{"compound": "gas-phase protolysis WH2Cp2 + HBr → WH2CpBr + CpH", "method": "PBE0-D3(BJ)//ωB97X-D3(BJ)", "remark": "the same calculation in ωB97M-V missed its lab check on transition metals' reaction enthalpies", "reaction enthalpy at 298 K [kJ/mol]": 120.5}
{"compound": "the reaction Rh(EtCp)(chd)* → Rh(cyclo[C(CHCH3)CHCHCHCH])(chd)* + H* on Rh(211)", "system": "chd: 1,3-cyclohexadiene", "method": "rev-vdW-DF2", "remark": "this method missed its lab check; an adsorbate's ring lies on the surface, and has nearly left its metal", "activation barrier from the adsorbed reactant [eV]": 0.74}
{"compound": "hexagonal niobium diboride (NbB2)", "space_group": "P6/mmm", "system": "interstitial Cl, most favorable position, Cl 1-fold coordinated by B", "method": "r2SCAN meta-GGA", "remark": "the real crystal is probably full of vacancies, unlike this ideal one", "Bader charge of Cl [e]": -1.00, "Bader volume of Cl [Å³]": 12.2}
{"compound": "hexagonal hafnium diboride (HfB2)", "space_group": "P6/mmm", "system": "Si atom occupying a B lattice site", "method": "PBEsol on r2SCAN geometries", "remark": "not checked against measurements; may not be converged with the cell's size", "solution energy (against bulk Si and bulk B) [eV]": 2.66}
{"compound": "cubic magnesium oxide (MgO)", "space_group": "Fm-3m", "system": "complex of a Ti atom occupying a Mg lattice site and a N atom occupying an O lattice site, charge 0, spin 1/2, about C4v symmetry, nucleus: O with 5 Mg at 2.12 to 2.14 Å and 1 Ti at 2.20 Å, 2.2 Å from the atom with the most spin", "method": "r2SCAN on HSE06 geometries", "remark": "in a test radical the isotropic part was over 25% off the all-electron value", "isotropic ¹⁷O hyperfine coupling a [MHz]": 0.03, "axial ¹⁷O hyperfine coupling b (A∥ = a + 2b) [MHz]": -0.41}
{"compound": "α-Al2O3", "space_group": "R-3c", "system": "C on O's site, net spin 1 μB at charge +3 and 0 μB at charge +2", "method": "HSE06 hybrid DFT", "remark": "it has rearranged away from the named sites", "transition level above valence band (+3/+2) [eV]": 2.33, "transition level below conduction band (+3/+2) [eV]": 5.79}
{"compound": "α-quartz silica", "space_group": "P3221", "system": "complex of a Zr atom occupying a Si lattice site and a B atom occupying a Si lattice site, charge 0, spin 1/2, about C1 symmetry, nucleus: Si with 4 O at 1.60 to 1.62 Å, 3.32 Å from the atom with the most spin", "method": "PBEsol on HSE06 geometries", "net spin on the atom (in its Voronoi cell) [electrons]": 0.000}
{"compound": "interstitial C near the interface of SiO2 on Si3N4", "system": "1.3 Å into the amorphous SiO2 from interface 2, bonded to 1 N + 1 O + 1 Si at charge +2, bonded to 1 O + 2 Si at charge -2", "method": "HSE06 hybrid DFT", "remark": "one site in one model; the defect moves or rebonds away from this site; this method missed its lab check", "effective correlation energy U (charge -1) [eV]": 1.09}
{"compound": "gas-phase protolysis Sc(Me-amd)Cp2 + HI → Sc(Me-amd)CpI + CpH", "system": "Me-amd: N,N'-dimethylacetamidinate", "method": "r2SCAN-D4//ωB97X-D3(BJ)", "remark": "the same calculation in ωB97M-V missed its lab check on transition metals' reaction enthalpies", "reaction enthalpy at 298 K [kJ/mol]": -24.4}
{"compound": "one additional H atom incorporated in an amorphous Ta50Si20N30 matrix", "system": "ensemble average over cells, no zero-point contribution", "method": "PBEsol on rescaled r2SCAN geometries", "remark": "not checked against measurements; a learned potential made the glass", "solution energy at the most stable site (per atom, from H2 gas) [eV]": -0.33}
{"compound": "clean ZrN(100) surface after uptake of 9.5 Cl atoms/nm²", "system": "A = 0.84 nm² per surface cell", "method": "r2SCAN+rVV10", "remark": "from a provisional projection", "mean ICOHP of the intact back bonds to N before the modification (surface Zr bonded to 1 Cl of the added atoms) [eV]": -3.69, "mean ICOHP of the intact back bonds to N after the modification (surface Zr bonded to 1 Cl of the added atoms) [eV]": -3.31}
{"compound": "monoclinic zirconia", "system": "complex of a vacant Zr site and a Ta atom occupying a Zr lattice site, charge -3, atom: Ta with 7 O at 1.84 to 2.35 Å, part of the defect", "method": "PBEsol ΔSCF on r2SCAN geometries", "remark": "such values missed their lab check, which had only other elements; the frozen core may make Ta's shifts 10 to 20% too large", "core-level Ta 4f binding-energy shift (relative to Ta on Zr's site at charge +1) [eV]": -1.04}
{"compound": "amorphous InGaZnO4 surface with 6.9 OH groups per nm²", "system": "band of the antisymmetric C-H stretch of CH3 bonded to C (4 modes per cell) at the reacting site before the step O-AlMe(OiPr)* + H2O → O-Al(OH)(OiPr)* + CH4 (earlier: AlMe2(OiPr) monomer binds at O-H and loses Me as CH4), A_cell = 1.2 nm²", "method": "GGA-PBEsol", "remark": "such values missed their lab check in r2SCAN+rVV10; one small patch, and a learned potential made the glass", "harmonic wavenumber (intensity-weighted mean) [cm-1]": 3029}
{"compound": "bare rutile TiO2(110)", "system": "ordered monolayer of the sulfonic acid C18H38O3S (R-SO3H → RSO3* + H*, R = octadecyl, H* on a surface anion), 3.49 molecules per nm², 2 per cell", "method": "BEEF-vdW on rev-vdW-DF2 geometries", "remark": "not checked against measurements; sensitive to the slab's thickness", "reaction energy per molecule (from the uncoated surface and the gas, negative if favourable) [eV]": -2.66}
{"compound": "β-Si3N4(0001) slab capped with 6.0 OH/nm² and 6.0 NH/nm²", "system": "etch step (*N)2SiF2 + HF(g) + NH3(g) → (*N)SiF3 + *NH + NH3(g) (HF breaking the Si-N back bond, with NH3 as the proton's relay; once the site has reacted with 1 HF; the site also has a dative bond to *NH2), 1.50 nm² slab model", "method": "r2SCAN+rVV10", "remark": "a proton is already shared or passed in the adsorbed state; the surface is metastable, as it has a lower form", "zero-point correction to the co-adsorption energy of both molecules before reaction [eV]": 0.21}
{"compound": "amorphous indium zinc oxide with an atomic In:Zn ratio of 2:1", "system": "O atom (neighbours In at 2.11 Å (which has 5 O), In at 2.17 Å (6 O), In at 2.26 Å (5 O), Zn at 2.27 Å (5 O)), undefected host, quenched structure no. 5, broadening width 1 eV, energies corrected to reproduce the experimental peak in ZnO", "method": "r2SCAN with a full core hole", "remark": "such values missed their lab check; a learned potential made the glass", "onset of the O K-edge absorption (where the cross-section reaches 0.25 Mb) [eV]": 531.16, "centroid of the O K-edge absorption (over 528 to 548 eV) [eV]": 537.97, "peak energy of the O K-edge absorption (1st of 2 peaks) [eV]": 532.7, "peak energy of the O K-edge absorption (2nd of 2 peaks) [eV]": 538.7}